First-principles data

[r2SCAN meta-GGA] Li₇SbAs₄ (#15): mean energy of the filled arsenic 4p states measured from the valence band edge = -1.72 eV
[r2SCAN meta-GGA] Zr₂NiPd (#38): principal component of the electric field gradient at the nickel site = 3.58 ×10²¹ V/m², EFG asymmetry parameter η at the Ni site = 0.92, size of the Ni NMR quadrupolar coupling CQ = 14.0 MHz, Ni NQR frequency ν_NQR (highest line) = 7.93 MHz, principal component of the electric field gradient at the palladium site = 11.0 ×10²¹ V/m², EFG asymmetry parameter η at the Pd site = 0.39